Calculated properties

- Nb2O5 in non-crystalline form, reaction Nb-O + NH3 → Nb-NH2 + H-O of one molecule with one Nb-O bond, state: pre-reaction complex, site: one bond selected for low TS energy, length: 1.84 Å, attacked Nb neighbours: 5 O, leaving O neighbours: 2 Nb, bond angle at leaving O: 132°: r2SCAN+rVV10 (remark: a learned potential made the glass; other bonds change too) distance between the attacked Nb and the leaving O 3.85 Å, distance between the attacked Nb and the N of the molecule 2.28 Å, d(N_molecule–H_transferred) 1.02 Å, separation between the departing oxygen and the hydrogen being transferred 2.16 Å